{"compound": "Ge₂Hf₃O₁₆Si₂Sn", "space_group": "P1", "method": "MACE-MPA-0 (machine-learned potential)", "remark": "doubtful: the cell and its end members may not have kept one structure", "energy of mixing ΔE_mix (reference states: Sn₂GeSiO₈ and Hf₂GeSiO₈, both in space group C2) [meV/atom]": 3.189}